{"formula": "LiNdO2", "sg": "P21/c, #14", "xc": "r²SCAN", "ρ [g cm⁻³]": 6.15, "signed distance to the hull of all other phases (positive above) [meV per atom]": -9}
{"formula": "antiperovskite Ti3AlC", "xc": "r²SCAN", "ρ [g cm⁻³]": 4.19, "signed distance to the hull of all other phases (positive above) [meV per atom]": -10, "cohesive energy per atom [eV/atom]": 5.72, "density of states at the Fermi energy [per eV per atom]": 0.53}
{"formula": "CuGaTeS", "sg": "Cc, #9", "xc": "r²SCAN+rVV10", "ρ [g cm⁻³]": 5.45, "signed distance to the hull of all other phases (positive above) [meV per atom]": 38, "cohesive energy per atom [eV/atom]": 3.65}
{"formula": "Rh2Zn3Sn2", "sg": "P63/mmc", "xc": "r²SCAN", "ρ [g cm⁻³]": 8.71, "signed distance to the hull of all other phases (positive above) [meV per atom]": 35, "cohesive energy per atom [eV/atom]": 3.48, "density of states at the Fermi energy [per eV per atom]": 0.42}
{"formula": "Si63C", "sg": "P-43m, #215", "case": "NM calculation", "xc": "HSE06", "ρ [g cm⁻³]": 2.34}
{"formula": "ternary skutterudite Rh2Ge3Se3", "xc": "r²SCAN+rVV10", "ρ [g cm⁻³]": 7.00, "signed distance to the hull of all other phases (positive above) [meV per atom]": -49, "cohesive energy per atom [eV/atom]": 4.55, "experiment": "RhGe1.5Se1.5 (alloy, skutterudite-type): density = 7.03 g/cm³ (298 K, X-ray diffraction)"}
{"formula": "Zr2Rh", "sg": "I4/mcm", "xc": "r²SCAN", "ρ [g cm⁻³]": 7.94, "cohesive energy per atom [eV/atom]": 6.19, "density of states at the Fermi energy [per eV per atom]": 1.345}
{"formula": "CdIn2GeN4", "sg": "Pmn21, #31", "xc": "r²SCAN", "ρ [g cm⁻³]": 6.80, "signed distance to the hull of all other phases (positive above) [meV per atom]": -3, "cohesive energy per atom [eV/atom]": 3.70}
{"formula": "ThNiGe2", "sg": "Cmcm, #63", "xc": "r²SCAN", "ρ [g cm⁻³]": 9.71, "signed distance to the hull of all other phases (positive above) [meV per atom]": -42, "cohesive energy per atom [eV/atom]": 5.34, "density of states at the Fermi energy [per eV per atom]": 0.31}
{"formula": "RbAgIn", "sg": "P21/m, #11", "xc": "r²SCAN", "ρ [g cm⁻³]": 4.90, "signed distance to the hull of all other phases (positive above) [meV per atom]": 36, "cohesive energy per atom [eV/atom]": 2.12, "density of states at the Fermi energy [per eV per atom]": 0.30}
{"formula": "Ba8Ag7SnTe8F8", "sg": "F222", "xc": "r²SCAN+rVV10", "ρ [g cm⁻³]": 6.45, "signed distance to the hull of all other phases (positive above) [meV per atom]": 66, "cohesive energy per atom [eV/atom]": 4.33}
{"formula": "Ge2V2O7", "sg": "C2/c, #15", "xc": "r²SCAN+U", "ρ [g cm⁻³]": 4.26, "signed distance to the hull of all other phases (positive above) [meV per atom]": 58}